DFT results

AgZn2Al3 in P2/m | r²SCAN | density of states within about 0.4 eV of the Fermi energy: 0.297 states/eV per atom | maximum zone-centre phonon frequency ω_max of the modelled cell: 314.7 cm^-1
trigonal ordered PdSe1.75S0.25 in No. 156 | r²SCAN+rVV10 | density of states within about 0.4 eV of the Fermi energy: 0.365 states/eV per atom
TiCoNi in Imma | vdW-DF-cx | density of states within about 0.4 eV of the Fermi energy: 1.420 states/eV per atom | spin polarisation in the vicinity of the Fermi level: -11.87 % | maximum atom-resolved spin moment: 0.482 Bohr magnetons
monoclinic vanadium tantalum niobium carbide (VTaNbC3) in No. 5 | r²SCAN+SOC | density of states within about 0.4 eV of the Fermi energy: 0.443 states/eV per atom
tetragonal Ba-Ca-La compound Ba10CaLa in No. 139, -2% (100) biaxial strain | GGA-PBEsol | density of states within about 0.4 eV of the Fermi energy: 1.469 states/eV per atom | strain energy E_s: 3.579 meV per atom | average in-plane stress (tensile positive): -0.547 GPa
hexagonal nickel antimonide (Ni3Sb) in No. 194 | HSE | density of states within about 0.4 eV of the Fermi energy: 0.446 states/eV per atom | maximum zone-centre phonon frequency ω_max of the modelled cell: 257.7 cm^-1
tetragonal Ti-Mn-Tl compound Ti2MnTl in No. 123 | r²SCAN | density of states within about 0.4 eV of the Fermi energy: 0.587 states/eV per atom | maximum zone-centre phonon frequency ω_max of the modelled cell: 296.7 cm^-1
orthorhombic ruthenium germanide (RuGe) in No. 62 | GGA-PBEsol | density of states within about 0.4 eV of the Fermi energy: 0.776 states/eV per atom | maximum zone-centre phonon frequency ω_max of the modelled cell: 276.7 cm^-1
hexagonal Na-Ba compound Na2Ba in No. 194 | r²SCAN | density of states within about 0.4 eV of the Fermi energy: 0.771 states/eV per atom
orthorhombic calcium nickel phosphide (CaNi2P2) in No. 69, fixed SmNi2P2 cell | HSE | density of states within about 0.4 eV of the Fermi energy: 0.333 states/eV per atom
Cu3BiS4 in I-42m | LDA | density of states within about 0.4 eV of the Fermi energy: 0.587 states/eV per atom
monoclinic La-Y-Ni compound LaYNi2 in No. 6 | GGA-PBEsol | density of states within about 0.4 eV of the Fermi energy: 0.768 states/eV per atom | maximum zone-centre phonon frequency ω_max of the modelled cell: 166.0 cm^-1 | mixing enthalpy with respect to Cmcm LaNi and Cmcm YNi: 9.661 meV per atom
NiAuSn4 in P4/mmm | GGA-PBEsol | density of states within about 0.4 eV of the Fermi energy: 0.456 states/eV per atom | maximum zone-centre phonon frequency ω_max of the modelled cell: 164.3 cm^-1
tetragonal Hf-Co-Rh-Zn compound Hf8CoRhZn2 in No. 139 | PBEsol+SOC | density of states within about 0.4 eV of the Fermi energy: 0.705 states/eV per atom | maximum atom-resolved spin moment: 0.637 Bohr magnetons | largest magnitude of the atomic orbital moment μ_L: 0.048 Bohr magnetons
hexagonal hafnium tantalum titanium nitride (HfTa2Ti3N6) in No. 187 | OFR2 | density of states within about 0.4 eV of the Fermi energy: 0.386 states/eV per atom
tetragonal Lu8Si5C in No. 82 | HSE | density of states within about 0.4 eV of the Fermi energy: 0.244 states/eV per atom